Relaxed structures from a DFT study of these cases:
- N on O's site with added F near the interface of amorphous HfO2 on amorphous In2O3
- N on O's site near the interface of amorphous HfO2 on amorphous In2O3

They can include metastable forms and reference structures, such as a clean host or a free molecule. Learned potentials proposed many of the starting structures, and made any amorphous part.

A periodic cell (Hf40In52NO157, charge +3), relaxed in r2SCAN:
250
Lattice="11 0 0 0 11 0 0 0 26.2338" pbc="T T T"
O 10.895 9.493 0.005
Hf 7.729 8.133 0.243
Hf 5.561 5.494 0.328
O 9.536 7.175 0.309
O 5.831 9.47 0.267
O 10.983 4.57 0.399
O 3.871 6.458 0.52
O 1.062 0.845 0.556
In 1.788 5.7 0.633
In 9.837 0.229 0.659
O 7.731 0.871 0.751
O 2.717 3.69 0.986
O 2.789 9.701 1.107
In 5.72 0.35 1.395
In 0.757 2.906 1.389
In 4.289 8.297 1.411
O 3.778 1.288 1.583
O 6.483 7.184 1.632
O 8.657 9.362 1.679
O 9.9 2.002 1.892
In 10.725 8.347 1.905
In 7.919 2.867 2.038
O 5.569 4.617 2.099
O 1.529 7.295 2.09
In 2.119 0.173 2.446
O 6.089 2.03 2.642
In 4.178 3.083 2.69
O 0.987 4.795 2.88
O 0.182 10.222 3.046
O 8.202 4.697 3.132
O 5.6 10.185 3.242
O 1.362 1.982 3.285
In 7.478 9.22 3.346
O 4.263 7.502 3.404
In 6.412 5.993 3.452
In 10.127 5.384 3.596
In 2.35 6.47 3.802
O 10.047 7.505 3.77
In 10.29 1.471 3.924
O 8.246 1.98 4.082
O 3.486 4.537 4.162
O 7.154 7.603 4.498
O 2.652 10.579 4.499
In 6.311 0.973 4.568
O 4.315 2.019 4.645
In 1.569 3.633 4.637
O 10.42 3.47 4.804
In 4.208 9.077 4.837
In 0.751 9.593 5.003
O 7.844 10.444 4.973
O 2.208 8.077 5.296
In 8.206 3.666 5.365
O 6.337 5.066 5.406
O 9.173 5.53 5.647
O 1.276 5.615 5.56
O 10.714 0.492 5.695
In 8.928 7.558 5.669
In 4.752 3.741 5.811
In 3.17 0.895 6.125
O 6.666 2.448 6.193
O 5.065 10.725 6.182
O 1.822 2.605 6.448
O 10.341 8.929 6.491
O 4.568 7.948 6.634
In 8.974 10.613 6.656
In 10.724 4.913 6.913
In 2.568 6.772 7.01
In 5.965 6.387 7.105
O 7.514 7.93 7.196
O 4.127 5.228 7.26
In 0.309 1.626 7.529
O 4.193 2.36 7.466
O 9.659 3.12 7.49
O 1.875 10.938 7.64
In 5.692 9.393 7.839
In 6.002 1.425 7.865
O 1.486 5.039 8.132
O 7.39 10.819 8.087
O 10.007 6.439 8.226
O 10.109 0.133 8.4
In 2.917 3.646 8.479
In 0.352 9.324 8.534
O 7.243 5.229 8.592
O 1.672 7.722 8.668
O 4.714 0.03 9.068
In 8.239 7.201 9.052
O 5.822 7.757 9.134
In 8.668 3.547 9.33
O 1.476 2.218 9.381
In 2.675 0.431 9.61
O 6.626 2.472 9.587
In 0.552 6.076 9.652
O 9.526 8.864 9.699
In 8.638 10.863 9.972
In 5.994 4.569 10.13
O 4.015 4.137 10.167
O 10.316 4.452 10.179
O 1.271 10.112 10.407
O 9.295 1.869 10.647
In 5.586 0.958 10.877
O 6.716 10.158 10.908
In 0.323 2.876 11.091
O 7.797 7.311 11.173
In 5.774 8.182 11.153
O 3.597 1.183 11.406
O 7.692 4.337 11.387
O 0.29 7.16 11.405
O 1.603 4.804 11.524
O 5.547 6.024 11.657
O 3.604 7.877 11.728
In 9.515 8.284 11.831
In 1.647 8.693 11.785
In 3.586 5.292 11.893
O 9.064 10.343 12.039
In 8.301 2.676 12.45
O 6.67 1.365 12.579
O 0.937 1.581 12.76
In 7.446 5.904 12.803
O 10.244 3.666 12.926
In 0.07 5.545 12.877
In 3.031 2.243 13.117
N 3.219 7.955 13.179
O 5.858 8.837 13.202
In 7.235 10.422 13.198
O 4.39 3.85 13.284
O 0.177 9.005 13.3
O 9.323 6.798 13.409
In 10.474 10.963 13.392
O 3.346 6.598 13.674
O 9.263 1.578 14.022
O 1.685 3.86 14.223
O 7.325 3.66 14.289
Hf 0.164 2.633 14.599
O 6.155 6.187 14.556
O 8.886 9.413 14.626
O 3.646 0.994 14.661
Hf 4.851 7.992 14.748
O 0.609 6.306 14.769
Hf 5.473 4.182 14.969
Hf 10.467 8.031 15.129
O 6.975 0.35 15.16
O 0.463 0.525 15.166
In 2.264 10.557 15.342
Hf 2.327 5.466 15.503
Hf 8.046 2.184 15.646
O 1.375 8.681 15.624
O 9.764 3.584 15.703
O 6.512 8.482 15.817
O 4.11 9.658 15.812
O 3.638 3.928 15.967
Hf 5.069 0.586 16.179
O 9.136 6.463 16.218
O 5.979 2.535 16.269
O 3.488 7.045 16.254
Hf 8.145 10.004 16.482
O 9.195 0.79 16.613
O 0.99 2.39 16.607
Hf 7.208 6.817 16.633
O 5.871 5.225 16.787
O 10.1 9.237 16.871
Hf 9.446 4.7 17.316
O 1.683 5.027 17.303
Hf 0.133 0.761 17.443
Hf 2.325 8.293 17.403
O 8.13 3.169 17.523
O 6.3 10.655 17.493
O 3.733 1.11 17.575
O 1.672 10.37 17.6
Hf 2.641 3.099 17.66
O 7.914 8.314 17.845
Hf 6.369 3.904 18.146
O 0.659 7.411 18.078
O 7.745 5.56 18.357
O 4.484 3.368 18.565
O 10.651 4.419 18.804
O 8.56 10.344 18.805
Hf 9.969 8.58 18.866
O 1.557 1.599 18.953
O 10.125 1.558 19.043
O 3.2 9.046 19.099
Hf 6.641 9.622 19.151
O 5.87 7.78 19.304
Hf 3.011 0.112 19.362
Hf 1.212 5.793 19.397
O 3.11 6.405 19.383
O 2.196 3.882 19.589
O 9.061 7.215 19.967
O 5.009 10.607 19.954
Hf 0.291 2.89 20.153
O 6.155 4.444 20.153
O 10.608 9.914 20.204
Hf 7.168 6.387 20.307
Hf 8.981 0.58 20.432
Hf 4.158 3.578 20.549
Hf 4.047 7.683 20.473
O 7.24 1.778 20.569
O 0.507 7.412 20.596
O 3.738 1.627 20.757
O 7.264 10.204 21.052
O 0.345 4.875 21.17
O 2.004 10.695 21.186
O 8.491 5.089 21.296
O 9.633 2.447 21.353
O 5.474 6.703 21.502
Hf 5.695 0.714 21.577
Hf 0.896 9.069 21.738
Hf 7.493 3.458 21.857
O 3.257 4.702 21.927
Hf 9.939 6.497 21.872
O 1.163 2.429 21.964
O 7.82 7.537 22.042
O 2.799 8.03 22.007
O 5.418 2.788 22.171
O 9.374 0.082 22.363
O 10.04 8.495 22.632
O 4.29 10.892 22.734
Hf 2.52 1.025 22.816
Hf 8.09 9.529 22.905
Hf 1.375 4.405 23.013
O 6.474 4.794 23.144
O 0.712 6.434 23.159
Hf 10.267 1.736 23.306
Hf 6.476 6.81 23.426
O 6.822 0.314 23.485
O 8.259 2.782 23.543
Hf 4.465 4.383 23.614
O 6.182 8.838 23.633
O 0.853 0.551 23.804
O 3.024 2.804 23.783
O 1.18 9.002 23.824
O 9.285 6.247 23.922
O 10.816 3.607 23.989
O 4.574 6.424 23.98
Hf 2.629 7.282 24.014
O 2.543 5.197 24.474
Hf 5.04 10.279 24.56
Hf 10.489 7.855 24.713
O 8.596 8.983 24.807
O 3.163 0.431 24.861
O 3.532 8.902 24.915
O 9.378 1.072 25.019
Hf 7.453 1.748 25.117
In 9.425 4.673 25.294
O 6.917 6.539 25.426
O 5.009 3.876 25.5
O 5.507 1.115 25.571
O 1.279 7.311 25.602
Hf 1.793 10.102 25.551
In 3.561 2.248 25.871
O 7.859 3.569 26.188

A periodic cell (Hf40In52NO157, charge +3), relaxed in r2SCAN:
250
Lattice="11 0 0 0 11 0 0 0 26.2338" pbc="T T T"
Hf 7.713 8.104 0.234
O 9.539 7.134 0.257
O 5.801 9.397 0.308
O 10.995 4.577 0.422
Hf 5.715 5.393 0.353
In 1.854 5.654 0.515
O 3.987 6.34 0.482
In 9.806 0.222 0.65
O 1.038 0.84 0.561
O 7.712 0.886 0.753
O 2.726 3.657 0.986
O 2.737 9.707 1.077
In 4.144 8.226 1.291
In 5.726 0.287 1.425
In 0.76 2.898 1.39
O 3.794 1.257 1.601
O 6.67 7.004 1.615
O 8.668 9.349 1.654
O 9.9 1.989 1.901
In 10.784 8.298 1.855
O 1.628 7.25 2.008
In 7.913 2.831 2.063
O 5.631 4.525 2.136
In 2.124 0.16 2.441
O 6.114 1.955 2.682
In 4.216 3.031 2.715
O 1.026 4.768 2.898
O 0.226 10.162 3.037
O 8.246 4.63 3.173
O 1.381 1.961 3.28
O 4.316 7.467 3.3
In 7.539 9.175 3.344
O 5.671 10.161 3.304
In 6.468 5.932 3.465
In 10.161 5.341 3.595
In 2.409 6.409 3.74
O 10.079 7.464 3.716
In 10.324 1.446 3.922
O 8.282 1.925 4.12
O 3.539 4.493 4.171
O 7.185 7.564 4.497
O 2.728 10.545 4.485
In 6.376 0.92 4.609
In 1.611 3.607 4.639
O 4.378 1.975 4.68
O 10.463 3.431 4.824
In 4.279 9.018 4.764
In 0.83 9.554 4.979
O 7.908 10.362 5.014
O 2.284 8.024 5.221
In 8.266 3.618 5.404
O 6.398 5 5.423
O 1.322 5.592 5.549
In 8.977 7.54 5.64
O 10.793 0.463 5.678
O 9.223 5.513 5.651
In 4.812 3.673 5.843
In 3.253 0.841 6.128
O 5.166 10.696 6.216
O 6.731 2.386 6.254
O 1.929 2.576 6.426
O 10.421 8.885 6.463
O 4.648 7.885 6.559
In 9.067 10.574 6.655
In 10.779 4.923 6.918
In 2.645 6.716 6.944
In 6.024 6.316 7.117
O 4.18 5.169 7.249
O 7.579 7.9 7.186
In 0.401 1.645 7.483
O 4.252 2.279 7.54
O 9.717 3.114 7.487
O 1.98 10.89 7.613
In 5.795 9.317 7.761
In 6.075 1.361 7.937
O 1.537 4.994 8.123
O 10.066 6.438 8.243
O 7.521 10.768 8.207
O 10.276 0.111 8.329
In 2.987 3.624 8.507
In 0.452 9.259 8.494
O 7.256 5.166 8.623
O 1.768 7.679 8.584
In 8.282 7.164 9.055
O 5.882 7.673 9.055
O 4.843 10.874 9.125
In 8.739 3.602 9.319
O 1.536 2.184 9.359
In 2.724 0.37 9.57
In 0.665 6.086 9.642
O 9.582 8.875 9.647
O 6.678 2.36 9.666
In 8.921 10.951 9.9
O 4.005 4.228 10.192
In 6.008 4.396 10.182
O 10.398 4.489 10.17
O 1.324 10.039 10.375
O 9.432 1.898 10.603
In 5.569 0.686 10.964
In 0.41 2.917 11.066
In 5.597 7.85 11.061
O 7.819 7.298 11.154
O 7.804 4.318 11.307
O 3.587 1.066 11.375
O 0.385 7.17 11.385
O 1.645 4.738 11.585
O 3.526 7.485 11.595
O 6.187 9.724 11.687
O 5.652 5.858 11.76
In 9.584 8.271 11.755
In 1.83 8.668 11.801
O 9.033 10.343 11.936
In 3.599 5.322 12.03
O 6.807 1.274 12.444
In 8.337 2.664 12.387
O 0.93 1.587 12.724
In 0.108 5.538 12.85
In 7.578 5.835 12.803
O 10.225 3.674 12.915
In 3.006 2.126 13.084
O 4.424 3.597 13.153
O 0.171 9.03 13.232
In 10.521 0.001 13.259
In 7.334 10.43 13.293
O 9.4 6.822 13.372
N 3.386 8.78 13.469
O 4.434 9.463 13.509
O 9.201 1.551 13.981
O 7.223 3.736 14.202
O 3.853 5.961 14.225
O 1.607 3.838 14.261
O 6.38 6.336 14.512
Hf 0.082 2.636 14.609
O 8.772 9.404 14.595
O 3.602 0.913 14.674
O 0.696 6.394 14.68
Hf 5.296 4.347 14.82
Hf 4.562 7.828 15.05
O 6.87 0.397 15.137
O 0.367 0.541 15.122
Hf 10.459 8.052 15.078
Hf 2.289 5.399 15.512
In 2.163 10.624 15.452
Hf 7.924 2.279 15.583
O 1.301 8.729 15.628
O 9.675 3.625 15.671
O 6.333 8.551 15.753
O 3.568 3.846 15.984
Hf 4.978 0.648 16.223
O 5.878 2.608 16.211
O 9.192 6.519 16.186
O 3.877 9.606 16.173
Hf 7.217 6.878 16.469
O 3.337 7.045 16.462
Hf 8.07 10.086 16.474
O 9.075 0.879 16.591
O 0.875 2.38 16.623
O 5.735 5.4 16.679
O 10.038 9.345 16.831
Hf 9.384 4.742 17.305
O 1.603 4.995 17.35
Hf 10.979 0.789 17.469
O 8.002 3.259 17.458
Hf 2.24 8.415 17.464
O 6.262 10.745 17.493
O 3.632 1.15 17.603
Hf 2.538 3.105 17.686
O 7.83 8.383 17.748
O 1.536 10.435 17.663
Hf 6.223 4.025 18.011
O 0.576 7.449 18.081
O 7.659 5.647 18.238
O 4.394 3.422 18.551
O 10.548 4.446 18.826
Hf 9.898 8.62 18.811
O 8.503 10.382 18.797
O 1.453 1.634 18.988
O 10.014 1.619 19.055
Hf 6.573 9.678 19.14
O 3.061 9.091 19.21
O 5.804 7.852 19.31
Hf 2.916 0.165 19.404
Hf 1.153 5.807 19.383
O 3.057 6.399 19.419
O 2.124 3.897 19.63
O 9.001 7.249 19.91
O 4.95 10.675 19.928
O 6.116 4.478 20.065
Hf 0.213 2.929 20.177
Hf 7.119 6.412 20.236
O 10.559 9.927 20.17
Hf 8.913 0.606 20.449
Hf 4.109 3.631 20.539
Hf 3.997 7.691 20.475
O 7.194 1.794 20.598
O 0.46 7.411 20.605
O 3.671 1.675 20.77
O 7.205 10.234 21.049
O 0.278 4.893 21.187
O 1.921 10.757 21.222
O 8.427 5.125 21.253
O 9.565 2.479 21.377
O 5.442 6.685 21.456
Hf 5.632 0.754 21.568
Hf 0.842 9.088 21.706
Hf 7.45 3.489 21.846
Hf 9.883 6.521 21.846
O 3.197 4.718 21.944
O 1.085 2.455 22.001
O 7.776 7.568 22.01
O 2.756 8.072 21.999
O 5.37 2.833 22.145
O 9.341 0.102 22.37
O 10.003 8.515 22.607
O 4.245 10.913 22.739
Hf 2.463 1.057 22.839
Hf 8.052 9.545 22.901
Hf 1.32 4.428 23.023
O 6.43 4.811 23.14
O 0.68 6.462 23.162
Hf 10.217 1.777 23.321
Hf 6.419 6.83 23.374
O 6.777 0.341 23.499
O 8.197 2.803 23.544
Hf 4.425 4.405 23.616
O 6.145 8.859 23.62
O 2.989 2.827 23.798
O 1.143 9.042 23.797
O 0.808 0.598 23.86
O 9.265 6.256 23.89
O 4.506 6.456 23.884
O 10.761 3.645 24.017
Hf 2.594 7.314 23.976
O 2.499 5.218 24.504
Hf 5.01 10.291 24.55
Hf 10.471 7.862 24.676
O 8.58 8.985 24.791
O 3.141 0.443 24.861
O 3.502 8.905 24.926
O 9.328 1.117 25.036
Hf 7.405 1.782 25.121
In 9.409 4.751 25.348
O 6.886 6.559 25.362
O 5.031 3.839 25.472
Hf 1.74 10.131 25.525
O 5.489 1.077 25.608
O 1.271 7.342 25.588
In 3.571 2.238 25.88
O 7.792 3.654 26.224
O 10.864 9.489 26.229

A periodic cell (Hf40In52NO157, charge +3), relaxed in r2SCAN:
250
Lattice="11 0 0 0 11 0 0 0 26.2338" pbc="T T T"
O 10.904 9.522 0.025
Hf 5.4 5.603 0.224
Hf 7.7 8.202 0.248
O 5.843 9.542 0.242
O 9.511 7.236 0.348
O 1.069 0.886 0.517
O 10.896 4.611 0.462
O 3.735 6.59 0.545
In 9.805 0.238 0.642
O 7.716 0.889 0.734
In 1.687 5.767 0.833
O 2.669 3.75 0.98
O 2.798 9.771 1.118
In 0.733 2.905 1.308
In 5.7 0.424 1.36
In 4.3 8.386 1.476
O 3.762 1.361 1.565
O 6.391 7.382 1.694
O 8.642 9.422 1.691
O 9.884 2.022 1.843
In 10.674 8.439 1.942
In 7.914 2.916 1.99
O 5.487 4.745 2.019
O 1.487 7.456 2.196
In 2.114 0.24 2.437
O 6.069 2.125 2.596
In 4.154 3.179 2.648
O 0.993 4.95 2.888
O 8.15 4.749 3.107
O 0.154 10.325 3.073
O 1.346 2.066 3.244
O 5.553 10.249 3.196
In 7.389 9.221 3.307
In 6.361 6.038 3.415
O 4.202 7.575 3.472
In 10.076 5.437 3.553
O 9.944 7.543 3.749
In 10.275 1.51 3.867
In 2.305 6.589 3.893
O 8.233 2.025 4.04
O 3.464 4.605 4.16
In 6.303 1.029 4.506
O 7.066 7.639 4.52
O 2.65 10.638 4.459
O 4.312 2.083 4.6
In 1.535 3.72 4.608
O 10.39 3.538 4.706
In 4.188 9.144 4.882
O 7.809 10.468 4.926
In 0.758 9.722 5.041
In 8.209 3.713 5.336
O 6.323 5.104 5.38
O 2.17 8.184 5.427
O 1.274 5.687 5.607
In 8.877 7.618 5.625
O 10.67 0.577 5.67
O 9.165 5.586 5.666
In 4.73 3.797 5.782
In 3.161 0.988 6.055
O 6.662 2.49 6.146
O 5.061 10.777 6.145
O 1.802 2.709 6.423
O 10.304 8.989 6.468
In 8.927 10.691 6.609
O 4.553 7.992 6.676
In 10.717 5.018 6.952
In 5.966 6.418 7.069
In 2.568 6.852 7.109
O 7.504 7.961 7.194
O 4.127 5.277 7.266
O 4.178 2.407 7.44
O 1.861 0.014 7.484
In 0.29 1.685 7.487
O 9.656 3.195 7.45
In 5.991 1.449 7.791
In 5.711 9.427 7.83
O 7.377 10.85 8.07
O 1.496 5.16 8.172
O 10.065 0.19 8.347
O 10.049 6.537 8.292
In 2.903 3.716 8.444
In 0.265 9.335 8.451
O 7.245 5.264 8.581
O 1.691 7.806 8.863
O 4.723 0.051 8.992
In 8.218 7.223 9.048
O 5.825 7.788 9.14
O 1.462 2.293 9.32
In 8.651 3.528 9.311
In 2.685 0.522 9.448
O 6.63 2.508 9.513
O 9.495 8.893 9.713
In 0.537 6.082 9.761
In 8.667 10.878 9.985
O 10.305 4.426 10.145
In 5.985 4.591 10.107
O 1.191 10.286 10.144
O 4.008 4.126 10.162
O 9.288 1.861 10.652
In 5.601 0.998 10.788
O 6.725 10.183 10.874
In 0.324 2.875 11.092
In 5.742 8.169 11.147
O 7.775 7.284 11.182
O 3.611 1.157 11.284
In 1.732 8.768 11.331
O 7.668 4.319 11.389
O 1.582 4.908 11.48
O 0.285 7.265 11.517
O 5.521 6.03 11.645
O 3.528 7.87 11.83
In 9.468 8.25 11.842
In 3.586 5.242 11.918
O 9.061 10.268 12.122
O 6.651 1.416 12.513
In 8.335 2.68 12.475
O 1.033 1.714 12.743
In 7.452 5.874 12.798
O 10.242 3.697 12.937
In 3.095 2.159 13.04
In 0.151 5.548 12.964
O 5.801 8.847 13.146
O 1.019 9.656 13.058
In 7.13 10.465 13.101
O 4.425 3.765 13.247
N 3.196 7.873 13.265
O 9.361 6.79 13.448
In 10.411 10.813 13.612
O 3.417 6.493 13.715
O 9.323 1.542 14.01
O 1.689 3.941 14.211
O 7.368 3.546 14.323
O 3.731 0.791 14.471
O 6.168 6.074 14.542
Hf 0.242 2.615 14.573
In 2.28 10.227 14.61
Hf 4.875 7.894 14.713
O 9.223 9.306 14.663
O 0.663 6.253 14.871
Hf 5.498 4.04 14.959
O 7.046 0.203 15.1
O 0.642 0.531 15.191
Hf 10.413 7.806 15.386
Hf 2.403 5.423 15.556
O 6.661 8.39 15.6
Hf 8.082 2.038 15.66
O 9.769 3.455 15.742
O 1.232 8.718 15.683
O 3.99 9.54 15.793
O 3.662 3.824 15.942
Hf 4.984 0.475 16.141
O 5.976 2.377 16.215
O 9.121 6.297 16.254
O 3.542 7.027 16.261
Hf 8.122 9.852 16.514
O 9.265 0.606 16.586
O 1.034 2.457 16.592
Hf 7.181 6.701 16.595
O 5.885 5.09 16.776
O 9.917 8.855 17.05
Hf 2.408 8.429 17.329
Hf 0.24 0.771 17.383
Hf 9.421 4.551 17.359
O 1.829 4.997 17.385
O 6.291 10.576 17.42
O 3.671 0.994 17.513
O 8.11 3.013 17.556
Hf 2.675 3.04 17.676
O 7.54 8.197 17.835
O 1.469 10.246 17.917
O 0.854 7.379 18.101
Hf 6.382 3.805 18.187
O 7.741 5.461 18.372
O 4.518 3.234 18.585
O 10.705 4.386 18.789
O 8.566 10.195 18.814
O 1.596 1.592 18.933
O 10.162 1.499 19.009
Hf 10.224 8.546 19.055
O 3.289 8.947 19.135
Hf 6.605 9.605 19.156
Hf 2.986 0.046 19.399
Hf 1.31 5.758 19.39
O 2.209 3.82 19.617
O 3.237 6.189 19.625
O 5.836 7.819 19.573
O 9.111 7.194 19.931
O 5.015 10.719 19.878
Hf 0.306 2.859 20.137
O 6.146 4.447 20.153
Hf 7.178 6.388 20.303
Hf 8.991 0.538 20.403
O 10.587 9.958 20.396
O 7.244 1.787 20.535
Hf 4.143 3.594 20.555
O 0.539 7.489 20.594
Hf 4.055 7.591 20.631
O 3.689 1.635 20.817
O 7.232 10.218 21.05
O 0.366 4.904 21.157
O 2.044 10.638 21.208
O 9.641 2.433 21.312
O 8.487 5.1 21.326
Hf 5.684 0.732 21.545
O 5.495 6.572 21.645
Hf 7.503 3.444 21.848
Hf 9.94 6.509 21.889
Hf 0.924 9.076 21.869
O 1.145 2.425 21.976
O 3.25 4.675 21.962
O 7.837 7.556 22.008
O 5.428 2.796 22.158
O 2.797 7.975 22.157
O 9.306 0.116 22.373
O 10.04 8.5 22.685
O 4.307 10.862 22.709
Hf 2.555 1.037 22.801
Hf 8.067 9.541 22.904
Hf 1.368 4.42 23.015
O 6.532 4.728 23.239
O 0.623 6.41 23.218
Hf 10.28 1.724 23.273
O 6.811 0.286 23.491
O 8.288 2.738 23.504
Hf 6.614 6.745 23.477
Hf 4.488 4.386 23.61
O 0.86 0.48 23.727
O 6.197 8.782 23.663
O 3.03 2.803 23.793
O 9.15 6.269 23.923
O 1.181 8.948 23.928
O 10.819 3.596 24.009
O 4.696 6.373 24.202
Hf 2.658 7.262 24.168
O 2.571 5.199 24.434
Hf 5.059 10.278 24.548
O 3.171 0.443 24.833
Hf 10.463 7.855 24.764
O 8.59 9.019 24.824
O 9.399 1.066 25.003
O 3.542 8.918 24.97
Hf 7.463 1.738 25.089
In 9.407 4.665 25.267
O 5.498 1.15 25.534
O 4.963 3.89 25.523
O 6.949 6.544 25.529
Hf 1.802 10.144 25.563
O 1.223 7.238 25.661
In 3.54 2.276 25.857
O 7.878 3.533 26.14

A periodic cell (Hf40In52NO157, charge +4, net moment 1 μB), relaxed in r2SCAN:
250
Lattice="11 0 0 0 11 0 0 0 26.2338" pbc="T T T"
O 10.873 9.465 0.013
Hf 7.714 8.118 0.216
Hf 5.548 5.473 0.328
O 9.516 7.157 0.32
O 5.83 9.468 0.257
O 1.065 0.777 0.542
O 10.955 4.545 0.474
In 1.822 5.62 0.543
In 9.78 0.184 0.619
O 3.86 6.438 0.573
O 7.712 0.864 0.727
O 2.698 3.64 0.978
In 0.747 2.79 1.247
O 2.7 9.562 1.177
In 5.737 0.344 1.384
In 4.355 8.297 1.409
O 3.784 1.244 1.574
O 6.467 7.205 1.65
O 8.632 9.37 1.664
O 9.893 1.95 1.842
In 10.652 8.386 1.906
In 7.931 2.871 2.03
O 5.566 4.603 2.104
O 1.484 7.256 2.109
In 2.127 0.159 2.439
O 6.105 2.02 2.63
In 4.179 3.057 2.685
O 1.089 5.113 2.864
O 8.222 4.725 3.066
O 0.193 10.227 3.069
O 1.392 2.055 3.203
O 5.598 10.17 3.219
In 7.456 9.189 3.333
In 6.461 5.959 3.444
O 4.261 7.536 3.416
In 10.12 5.405 3.546
O 10.01 7.51 3.731
In 10.318 1.467 3.865
In 2.449 6.504 3.893
O 8.282 2.015 4.08
O 3.509 4.531 4.17
In 6.347 0.982 4.546
O 7.147 7.585 4.51
O 2.675 10.605 4.473
O 4.349 2.03 4.632
O 10.474 3.513 4.604
In 1.587 3.671 4.624
In 4.243 9.11 4.848
O 7.868 10.446 4.929
In 0.799 9.651 5.045
O 2.24 8.111 5.339
In 8.3 3.646 5.431
O 6.399 5.045 5.404
O 1.343 5.62 5.615
In 8.945 7.557 5.639
O 10.713 0.529 5.665
O 9.26 5.529 5.662
In 4.794 3.744 5.814
In 3.197 0.923 6.092
O 5.104 10.727 6.146
O 6.701 2.44 6.178
O 1.821 2.62 6.416
O 10.349 8.938 6.462
O 4.617 7.941 6.636
In 8.98 10.631 6.624
In 10.795 4.991 6.999
In 6.026 6.374 7.087
In 2.643 6.791 7.067
O 7.571 7.91 7.196
O 4.202 5.221 7.294
O 4.207 2.358 7.45
O 9.667 3.16 7.387
In 0.332 1.618 7.508
O 1.889 10.926 7.531
In 6.023 1.401 7.819
In 5.748 9.369 7.833
O 7.418 10.8 8.074
O 1.58 5.081 8.181
O 10.127 6.535 8.29
O 10.122 0.118 8.366
In 2.963 3.638 8.516
In 0.289 9.236 8.497
O 7.284 5.209 8.588
O 1.738 7.758 8.703
O 4.747 10.994 8.976
In 8.291 7.168 9.056
O 5.891 7.716 9.131
In 8.673 3.529 9.289
O 1.514 2.192 9.353
In 2.697 0.378 9.48
O 6.638 2.456 9.539
In 0.67 6.082 9.749
O 9.509 8.863 9.747
O 10.411 4.382 10.02
In 8.672 10.848 9.983
In 5.982 4.574 10.119
O 4.038 4 10.256
O 1.197 10.179 10.277
O 9.294 1.851 10.607
In 5.601 0.918 10.786
O 6.721 10.105 10.878
In 0.314 2.842 11.073
O 7.857 7.182 11.193
In 5.921 8.102 11.152
O 3.612 0.87 11.346
O 7.707 4.324 11.322
O 1.654 4.925 11.514
O 0.325 7.234 11.454
O 5.493 6.016 11.669
O 3.639 8.155 11.717
In 1.438 8.949 11.798
In 9.482 8.255 11.894
In 3.632 5.121 12.084
O 9.009 10.316 12.101
In 8.276 2.657 12.394
O 6.647 1.347 12.502
O 1.001 1.677 12.749
O 10.22 3.707 12.85
In 7.564 5.782 12.868
N 3.296 8.454 12.895
In 3.077 2.017 12.979
In 0.169 5.548 12.964
O 4.462 3.521 13.194
O 5.846 8.762 13.194
In 7.108 10.418 13.176
O 0.128 9.033 13.388
O 9.396 6.778 13.459
In 10.183 10.852 13.715
O 9.233 1.66 14.001
O 3.91 5.989 14.133
O 7.26 3.733 14.202
O 1.566 4.038 14.237
Hf 0.171 2.681 14.559
O 6.433 6.249 14.601
O 3.587 1.026 14.69
O 8.833 9.381 14.691
O 0.722 6.435 14.784
Hf 4.834 7.933 14.793
Hf 5.342 4.321 14.873
O 6.951 0.38 15.128
O 0.459 0.576 15.165
Hf 10.474 8.001 15.221
In 2.253 10.581 15.382
Hf 2.394 5.502 15.535
Hf 7.987 2.28 15.602
O 9.725 3.64 15.661
O 1.336 8.745 15.68
O 4.14 9.707 15.669
O 6.41 8.477 15.893
O 3.592 3.874 15.968
Hf 5.042 0.646 16.151
O 5.936 2.611 16.203
O 9.216 6.5 16.273
O 3.432 7.177 16.339
Hf 8.095 10.073 16.524
O 9.149 0.849 16.564
O 0.93 2.426 16.605
Hf 7.226 6.815 16.584
O 5.773 5.316 16.758
O 10.101 9.363 16.912
Hf 9.441 4.701 17.325
Hf 0.083 0.775 17.434
O 1.724 5.047 17.383
O 8.073 3.21 17.488
Hf 2.238 8.327 17.474
O 6.261 10.698 17.482
O 3.711 1.104 17.574
O 1.662 10.406 17.628
Hf 2.591 3.116 17.661
O 7.906 8.345 17.831
Hf 6.289 3.955 18.07
O 0.579 7.41 18.103
O 7.709 5.582 18.314
O 4.441 3.372 18.563
O 10.632 4.403 18.821
O 8.501 10.388 18.797
O 1.52 1.612 18.949
Hf 9.905 8.598 18.857
O 10.087 1.56 19.042
Hf 6.591 9.649 19.146
O 3.157 9.057 19.154
O 5.853 7.805 19.343
Hf 2.983 0.133 19.36
Hf 1.198 5.779 19.418
O 3.092 6.396 19.445
O 2.17 3.871 19.64
O 4.983 10.644 19.943
O 9.051 7.193 19.961
O 6.136 4.447 20.117
Hf 0.267 2.883 20.162
O 10.551 9.901 20.219
Hf 7.149 6.383 20.281
Hf 8.951 0.582 20.439
Hf 4.128 3.594 20.546
Hf 4.034 7.685 20.502
O 7.218 1.77 20.593
O 0.508 7.396 20.639
O 3.704 1.642 20.773
O 7.231 10.195 21.054
O 0.311 4.864 21.2
O 1.963 10.704 21.193
O 8.461 5.09 21.296
O 9.61 2.442 21.357
O 5.461 6.671 21.515
Hf 5.664 0.725 21.574
Hf 0.869 9.068 21.743
Hf 7.473 3.456 21.849
Hf 9.918 6.491 21.868
O 1.125 2.422 21.996
O 3.23 4.695 21.965
O 7.807 7.533 22.039
O 2.79 8.033 22.04
O 5.395 2.798 22.172
O 9.349 0.075 22.371
O 10.026 8.484 22.646
O 4.267 10.878 22.734
Hf 2.49 1.008 22.821
Hf 8.072 9.517 22.896
Hf 1.351 4.393 23.031
O 6.465 4.77 23.173
O 0.686 6.414 23.204
Hf 10.256 1.729 23.297
Hf 6.465 6.788 23.413
O 6.798 0.301 23.488
O 8.251 2.779 23.534
Hf 4.459 4.358 23.616
O 6.173 8.815 23.647
O 0.831 0.526 23.81
O 3.016 2.779 23.802
O 1.166 8.977 23.839
O 9.258 6.232 23.933
O 10.816 3.585 24.046
O 4.56 6.397 23.999
Hf 2.624 7.267 24.018
O 2.513 5.178 24.523
Hf 5.03 10.268 24.544
Hf 10.479 7.826 24.71
O 8.594 8.978 24.809
O 3.145 0.384 24.881
O 3.529 8.871 24.942
O 9.361 1.071 25.011
Hf 7.437 1.747 25.094
In 9.412 4.664 25.311
O 6.894 6.529 25.435
O 4.992 3.86 25.515
O 5.492 1.106 25.558
O 1.277 7.307 25.636
Hf 1.787 10.042 25.559
In 3.577 2.21 25.857
O 7.843 3.565 26.188
